Calculations on YCu4Al8 intermetallic [I4/mmm] (-1.5% biaxial strain parallel to (001)) with PET-OMAD-S (machine-learned potential) yield an E_strain of 4.054 meV per atom and an average in-plane normal stress (+ tensile, − compressive) of -3.029 GPa.

Calculations on the gallium telluride Ga7Te10 [R32] (+2% biaxial strain parallel to (0001)) with PET-MAD-S 1.6 (machine-learned potential) yield an E_strain of 2.753 meV per atom and an average in-plane normal stress (+ tensile, − compressive) of 0.677 GPa.

With SCAN, we obtain for rhombohedral Al4C3 [R-3m] (-1.5% biaxial strain in the (0001) plane) an E_strain of 7.833 meV per atom and an average in-plane normal stress (+ tensile, − compressive) of -7.364 GPa.

Calculations on the magnesium zinc oxide Mg5ZnO6 [C2/m] (-1.2% biaxial strain parallel to (001)) with PET-OMAD-S (machine-learned potential) yield an E_strain of 2.901 meV per atom and an average in-plane normal stress (+ tensile, − compressive) of -4.177 GPa.

Calculations on Cd3Zn2S3Se2 [Cm] (+1.12% shear strain between [001] and [010]) with Stillinger-Weber (force field) yield an E_strain of 0.281 meV per atom and a stress in shear of 0.334 GPa.

Calculations on IrRh2Sn intermetallic [I4/mmm] (under uniaxial strain of +3.6% in the [001] direction, other dimensions fixed) with MACE-MPA-0 (machine-learned potential) yield an E_strain of 20.17 meV per atom and a uniaxial stress (tension positive) of 11.10 GPa.

Calculations on ordered BaZr0.5Ti0.5O3 [P4/mmm] (+1.2% biaxial strain parallel to (001)) with PBE (remark: doubtful: it includes the strain energy of another functional's geometry) yield an E_strain of -5.733 meV per atom.

Calculations on AsIn6P5 [Pm] (+3% biaxial strain parallel to (001)) with PET-OMAD-S (machine-learned potential) yield an E_strain of 18.40 meV per atom and an average in-plane normal stress (+ tensile, − compressive) of 3.588 GPa.

Calculations on Ga4SeS3 [P3m1] (+2.4% biaxial strain in the (0001) plane) with PBE+D3(BJ) (remark: doubtful) yield an E_strain of 9.194 meV per atom.

With PET-OMat-S (machine-learned potential), we obtain for ordered TiGe0.5Si1.5 [C2] (-3% biaxial strain parallel to (001)) an E_strain of 24.18 meV per atom and an average in-plane normal stress (+ tensile, − compressive) of -9.410 GPa.

Calculations on CN4Ti5 [R-3m] (-1% biaxial strain parallel to (0001)) with GFN1-xTB (tight binding) yield an E_strain of 1.940 meV per atom and an average in-plane normal stress (+ tensile, − compressive) of -4.270 GPa.

With PET-OMat-S (machine-learned potential), we obtain for Sr3VMnO8 [R3m] (+3% biaxial strain in the (0001) plane, other dimensions held) an E_strain of 11.79 meV per atom and an average in-plane normal stress (+ tensile, − compressive) of 4.080 GPa.